First-principles data

HfAl (Cmcm), 0.2 at.% excess Al | r²SCAN + dilute-defect thermodynamics (remark: this method missed its lab check on diffusion in compounds) | Q$_{eff}$ for Al interstitial-mediated diffusion, ∥ b, 300 °C (E$_f$ + E$_m$): 4.23 eV